Q: What does PBEsol ΔSCF on r2SCAN+rVV10 geometries give for a surface Zn atom (bonded to 4 O; 1.3 Å below the adsorbate-free surface's top heavy atom; one of 2 alike) beside intact adsorbed NH3 on hydroxylated wz-ZnO(0001) (5.6 μ-OH nm⁻²) (surface coverage 0.92 nm⁻²) (remark: the slab has an unscreened polarization field; the slab's own field lowers the top's lines by roughly 0.2 eV against the substrate's; a bond of the surface opens)?
A: The Zn 2p3/2 binding energy shift relative to the substrate peak is 0.36 eV.